With DFT-r2SCAN, we obtain for the Ba-Mg-Cu compound BaMg2Cu2 in C2/m, #12 an elastic stiffness C44 of 26.8 GPa, an elastic stiffness C55 of 16.0 GPa, an elastic stiffness C66 of 17.0 GPa, an elastic stiffness C15 of -5.4 GPa, an elastic stiffness C25 of -1.3 GPa and an elastic stiffness C35 of -2.3 GPa.
With r2SCAN+U, we obtain for magnesium tungsten oxide (MgW4O12) in P-42m, #111 a calculated band gap in the presence of spin-orbit coupling of 0.00 eV.
Calculations on the Ba-Pd-Bi compound BaPd5Bi2 in Immm, #71 with DFT-r2SCAN yield an absorptive part ε2 of the interband dielectric function averaged from 800 to 2500 nm of 31.
With DFT-r2SCAN, we obtain for V2Co9Ni in P4/mmm a mean atoms-in-molecules (AIM) basin volume for V of 9.1 Å³, a mean atoms-in-molecules (AIM) basin volume for Co of 11.3 Å³ and a mean atoms-in-molecules (AIM) basin volume for Ni of 10.7 Å³.
Calculations on In3SbSe2 in I4/mmm, #139 with r2SCAN+rVV10 yield a calculated band gap of 0.00 eV.
Calculations on the Pd-Au-Zn compound Pd5AuZn6 in Cmmm, #65 with DFT-r2SCAN yield a volume-normalised absorption cross-section of a small spherical particle in water over 400–700 nm of 27 μm²/μm³ and a volume-normalised absorption cross-section of a small spherical particle in water over 700–1350 nm of 4.3 μm²/μm³.
Calculations on YZnInS3 in Cmcm with r2SCAN+SOC yield a r2SCAN gap with SOC of 2.18 eV.
Calculations on bismuth iron oxide (Bi2FeO6) in P4_2/mnm, #136 with DFT-r2SCAN yield an average on-site plus induced spin moment μs per Fe of 4.36 μ_B.